{"formula": "HgZn2Te3", "sg": "Cc", "case": "interstitial Cu", "xc": "r2SCAN+rVV10", "remark": "may include the filling of a band", "binding energy for single-Cu insertion [eV]": -1.93}